Calculated properties

ordered In0.5Al0.5P (space group P-4m2, tetragonal), substitutional Ir impurity at the Al site (Ir_Al) by hybrid DFT (HSE06) → d_NN(Ir–P) at q = -1 2.31 Å, off-center displacement of Ir (charge state -1) 0.20 Å, d_NN(Ir–P) at q = -2 2.31 Å, off-center displacement of Ir (charge state -2) 0.22 Å